Calculated properties

GaAs, selenium on the arsenic site, defects of charge +1 at 1 × 10²⁰ cm⁻³, no scattering by free electrons or holes by PBEsol (partly with r2SCAN force constants) + T-matrix and Boltzmann transport (remark: the same calculation in r2SCAN missed its lab check on dopants that give free carriers) -> mean inverse phonon lifetime at 0.5 THz from the defect mass difference alone 4.6e-05 ns⁻¹, mean inverse phonon lifetime at 1 THz from the defect mass difference alone 0.00093 ns⁻¹, mean inverse phonon lifetime at 1.5 THz from the defect mass difference alone 0.0085 ns⁻¹, mean inverse phonon lifetime at 2 THz from the defect mass difference alone 0.059 ns⁻¹, mean inverse phonon lifetime at 3 THz from the defect mass difference alone 0.070 ns⁻¹, mean inverse phonon lifetime at 4 THz from the defect mass difference alone 0.030 ns⁻¹
C (space group Fd-3m), Au on C's site, charge -1, 2 unpaired electrons, no free-carrier scattering, 1e20 defects/cm³ by HSE06 (partly with r2SCAN force constants) + T-matrix and Boltzmann transport (remark: the same calculation in r2SCAN missed its lab check on dopants that give free carriers; leaves out scattering by the defect's spin or reorientation; rough, as its spin state depends on the k-points) -> mean inverse phonon lifetime at 4 THz from the defect mass difference alone 31 ns⁻¹, mean inverse phonon lifetime at 6 THz from the defect mass difference alone 1600 ns⁻¹, mean inverse phonon lifetime at 8 THz from the defect mass difference alone 230 ns⁻¹, mean inverse phonon lifetime at 12 THz from the defect mass difference alone 75 ns⁻¹, mean inverse phonon lifetime at 16 THz from the defect mass difference alone 55 ns⁻¹, mean inverse phonon lifetime at 24 THz from the defect mass difference alone 75 ns⁻¹
sapphire (Al₂O₃), silicon on the aluminum site, defects of charge -1 at 1 × 10²⁰ cm⁻³, no scattering by free electrons or holes by r2SCAN + T-matrix and Boltzmann transport (remark: this method missed its lab check on dopants that give free carriers) -> mean inverse phonon lifetime at 2 THz from the defect mass difference alone 0.00012 ns⁻¹, mean inverse phonon lifetime at 3 THz from the defect mass difference alone 0.00066 ns⁻¹, mean inverse phonon lifetime at 4 THz from the defect mass difference alone 0.0023 ns⁻¹, mean inverse phonon lifetime at 6 THz from the defect mass difference alone 0.019 ns⁻¹, mean inverse phonon lifetime at 8 THz from the defect mass difference alone 0.12 ns⁻¹, mean inverse phonon lifetime at 12 THz from the defect mass difference alone 0.19 ns⁻¹
beta-Ga2O3 (space group C2/m), C on O's site, threefold (two tetrahedral Ga neighbors) O site, charge +4, C relaxed off the site, like an interstitial beside a vacancy, no free-carrier scattering, 1e20 defects/cm³ by HSE06 (partly with r2SCAN force constants) + T-matrix and Boltzmann transport (remark: the same calculation in r2SCAN missed its lab check on dopants that give free carriers; rough, as an atom is too loosely held to be harmonic) -> mean inverse phonon lifetime at 1.5 THz from the defect mass difference alone 0.0011 ns⁻¹, mean inverse phonon lifetime at 2 THz from the defect mass difference alone 0.0041 ns⁻¹, mean inverse phonon lifetime at 3 THz from the defect mass difference alone 0.016 ns⁻¹, mean inverse phonon lifetime at 4 THz from the defect mass difference alone 0.060 ns⁻¹, mean inverse phonon lifetime at 6 THz from the defect mass difference alone 0.91 ns⁻¹
GaN, boron on the gallium site, neutral defects at 1e20 cm⁻³ by PBEsol (partly with r2SCAN force constants) + T-matrix and Boltzmann transport (remark: the same calculation in r2SCAN missed its lab check; from a small supercell, whose images affect the defect strongly) -> mean inverse phonon lifetime at 1 THz from the defect mass difference alone 0.033 ns⁻¹, mean inverse phonon lifetime at 1.5 THz from the defect mass difference alone 0.16 ns⁻¹, mean inverse phonon lifetime at 2 THz from the defect mass difference alone 0.49 ns⁻¹, mean inverse phonon lifetime at 3 THz from the defect mass difference alone 2.2 ns⁻¹, mean inverse phonon lifetime at 4 THz from the defect mass difference alone 7.4 ns⁻¹, mean inverse phonon lifetime at 6 THz from the defect mass difference alone 46 ns⁻¹
wurtzite AlN (space group P63mc), As on N's site, charge +1, 1 unpaired electron, no free-carrier scattering, 1e20 defects/cm³ by PBEsol (partly with r2SCAN force constants) + T-matrix and Boltzmann transport (remark: the same calculation in r2SCAN missed its lab check on dopants that give free carriers; leaves out scattering by the defect's spin or reorientation; from a small supercell, whose images affect the defect strongly; sensitive to a small gap between the defect's levels) -> mean inverse phonon lifetime at 2 THz from the defect mass difference alone 0.83 ns⁻¹, mean inverse phonon lifetime at 3 THz from the defect mass difference alone 5.8 ns⁻¹, mean inverse phonon lifetime at 4 THz from the defect mass difference alone 32 ns⁻¹, mean inverse phonon lifetime at 6 THz from the defect mass difference alone 160 ns⁻¹, mean inverse phonon lifetime at 8 THz from the defect mass difference alone 60 ns⁻¹, mean inverse phonon lifetime at 12 THz from the defect mass difference alone 96 ns⁻¹
InAs, boron on the indium site, neutral defects at 1e20 cm⁻³ by HSE06 (partly with r2SCAN force constants) + T-matrix and Boltzmann transport (remark: the same calculation in r2SCAN missed its lab check) -> mean inverse phonon lifetime at 0.5 THz from the defect mass difference alone 0.043 ns⁻¹, mean inverse phonon lifetime at 1 THz from the defect mass difference alone 0.82 ns⁻¹, mean inverse phonon lifetime at 1.5 THz from the defect mass difference alone 7.0 ns⁻¹, mean inverse phonon lifetime at 2 THz from the defect mass difference alone 44 ns⁻¹
3C-SiC (space group No. 216), bismuth on the carbon site, defects of charge +1 at 1 × 10²⁰ cm⁻³, no scattering by free electrons or holes by r2SCAN + T-matrix and Boltzmann transport (remark: this method missed its lab check on dopants that give free carriers) -> mean inverse phonon lifetime at 2 THz from the defect mass difference alone 5.7 ns⁻¹, mean inverse phonon lifetime at 3 THz from the defect mass difference alone 90 ns⁻¹, mean inverse phonon lifetime at 4 THz from the defect mass difference alone 950 ns⁻¹, mean inverse phonon lifetime at 6 THz from the defect mass difference alone 120 ns⁻¹, mean inverse phonon lifetime at 8 THz from the defect mass difference alone 63 ns⁻¹, mean inverse phonon lifetime at 12 THz from the defect mass difference alone 79 ns⁻¹